Calculated properties

1. FeIr4Mg3 (space group P4/mmm): r2SCAN+rVV10 volume per atom 14.2 Å³/atom